Q: What does HSE06 give for the (001) surface of LuO3V perovskite (thickness t = 10.3 Å)?
A: The ionisation energy is 4.60 eV.

Task: estimate the rev-vdW-DF2 result for a sheet of lead zinc oxide (PbZnO2) (P4mm, no. 99) (number of layers: 1) (remark: doubtful).
Answer: ionisation energy 4.22 eV

Task: estimate the r2SCAN+D4 result for the (100) surface of CdHg4Se2Te3 (I-4m2, no. 119) (thickness t = 9.0 Å).
Answer: ionisation energy 5.32 eV

Task: estimate the LDA result for the (101) surface of tetragonal TlS (I4/mcm) (7.7 Å film).
Answer: ionisation energy 5.24 eV

Task: estimate the r²SCAN result for the (010) surface of silver cadmium indium selenide (AgCdInSe3) (Cm, no. 8) (thickness t = 6.4 Å).
Answer: ionisation energy 5.69 eV

Q: What does HSE06 give for the (100) surface of CsLiI2 (Immm) (11.7 Å film)?
A: The ionisation energy is 6.20 eV.

Task: estimate the HSE06 result for the (010) surface of CsNO3Os (Pnma, no. 62) (thickness t = 10.9 Å).
Answer: ionisation energy 7.84 eV

Task: estimate the HSE12s result for the (100) surface of gallium iodide (GaI2) (C2, no. 5) (thickness t = 12.4 Å).
Answer: ionisation energy 7.01 eV

Task: estimate the BEEF-vdW result for a sheet of ordered PtS1.5Se0.5 (P2_1/m, no. 11) (number of layers: 2).
Answer: ionisation energy 5.82 eV

Task: estimate the HSE06 result for the (001) surface of Cu2HfS2Se (C2/m, no. 12) (thickness t = 13.3 Å).
Answer: ionisation energy 5.05 eV

Task: estimate the PBEsol result for the (11-20) surface of strontium ruthenium nickel oxide (SrRuNiO6) (P312, no. 149) (thickness t = 10.0 Å) (remark: doubtful).
Answer: ionisation energy 5.90 eV

Task: estimate the r2SCAN+D3(BJ)-ATM result for the (110) surface of chalcopyrite BCuSe2 (I-42d, no. 122) (thickness t = 7.4 Å).
Answer: ionisation energy 5.24 eV